{"formula": "GaN(0001) with 0.75 ML F (relative to top-layer Ga) and 1.9 HF nm⁻² adsorbed", "case": "cell area 1.05 nm²", "xc": "r²SCAN+rVV10", "remark": "a rebuilt layer, which a real surface needn't reach; from a provisional projection; the polar slab has an unscreened field", "mean ICOHP per F–Ga bond, added F with 1 Ga neighbours [eV]": -5.97, "average F–Ga ICOBI of added F atoms coordinated to 1 Ga": 0.54}